Simulation summary

formula & symmetry & theory & remark & result \\
\hline
TiGe & Pnma & r2SCAN & - & net magnetization 0.00 μ_B/atom \\
Pnma NiGe(001) on Pna21 CdP2(100) & - & r2SCAN+rVV10 with HSE06 band edges & this method failed a lab check: a barrier's change between two metals on one substrate & electron Schottky barrier 0.951 eV; hole Schottky barrier 1.17 eV \\